Simulation summary

PdAs2 (Pa-3)
functional: DFT (r2SCAN)
electron–phonon coupling constant times mean square phonon energy in r2SCAN: 44 meV²
ω_log: 17.3 meV

D022 TaNi3 (I4/mmm)
functional: DFT (r2SCAN)
electron–phonon coupling constant times mean square phonon energy in r2SCAN: 79 meV²
r2SCAN logarithmically averaged phonon energy ħω_log: 19.8 meV
J_d (clean limit): 0.00 MA/cm²

Sc5As2Se4 (C2/m)
functional: DFT (r2SCAN)
electron–phonon coupling constant times mean square phonon energy in r2SCAN: 102 meV²
r2SCAN logarithmically averaged phonon energy ħω_log: 21.4 meV

Hf2Ni2Si3 (Cmcm)
functional: DFT (r2SCAN)
electron–phonon coupling constant times mean square phonon energy in r2SCAN: 228 meV²
r2SCAN logarithmically averaged phonon energy ħω_log: 18.7 meV

Sc5O7 (C2/m)
functional: DFT (r2SCAN)
electron–phonon coupling constant times mean square phonon energy in r2SCAN: 654 meV²
ω_log: 39.8 meV

SrGe2 (P-3m1)
functional: DFT (r2SCAN)
electron–phonon coupling constant times mean square phonon energy in r2SCAN: 43 meV²
ω_log: 11.9 meV

NiAs-type CuSn
functional: DFT (r2SCAN)
electron–phonon coupling constant times mean square phonon energy in r2SCAN: 62 meV²
r2SCAN logarithmically averaged phonon energy ħω_log: 11.0 meV

Ho4S3 (R-3m)
functional: DFT (r2SCAN)
electron–phonon coupling constant times mean square phonon energy in r2SCAN: 91 meV²
ω_log: 12.2 meV

Tb3Ag3Ga8 (Immm)
functional: DFT (r2SCAN)
electron–phonon coupling constant times mean square phonon energy in r2SCAN: 54 meV²
r2SCAN logarithmically averaged phonon energy ħω_log: 12.1 meV

NiIrSi (F-43m)
functional: DFT (r2SCAN)
electron–phonon coupling constant times mean square phonon energy in r2SCAN: 111 meV²
r2SCAN logarithmically averaged phonon energy ħω_log: 16.9 meV

Y3As2Se (Immm)
functional: DFT (r2SCAN)
electron–phonon coupling constant times mean square phonon energy in r2SCAN: 86 meV²
ω_log: 18.6 meV

Li2Pd3Au7 (Fmmm)
functional: DFT (r2SCAN)
electron–phonon coupling constant times mean square phonon energy in r2SCAN: 37 meV²
r2SCAN logarithmically averaged phonon energy ħω_log: 10.6 meV

Pr4Ge2Cl3 (P-3m1)
functional: DFT (r2SCAN)
electron–phonon coupling constant times mean square phonon energy in r2SCAN: 79 meV²
r2SCAN logarithmically averaged phonon energy ħω_log: 12.3 meV

ZrTi2O (Cmmm)
functional: DFT (r2SCAN)
electron–phonon coupling constant times mean square phonon energy in r2SCAN: 286 meV²
r2SCAN logarithmically averaged phonon energy ħω_log: 25.9 meV

Li3Au13 (Amm2)
functional: DFT (r2SCAN)
electron–phonon coupling constant times mean square phonon energy in r2SCAN: 50 meV²
r2SCAN logarithmically averaged phonon energy ħω_log: 8.1 meV

PrAgAs2 (Pnma)
functional: DFT (r2SCAN)
electron–phonon coupling constant times mean square phonon energy in r2SCAN: 51 meV²
r2SCAN logarithmically averaged phonon energy ħω_log: 14.2 meV

MgPd2 (Pnma)
functional: DFT (r2SCAN)
electron–phonon coupling constant times mean square phonon energy in r2SCAN: 28 meV²
r2SCAN logarithmically averaged phonon energy ħω_log: 13.5 meV
B_c(0 K): 0 mT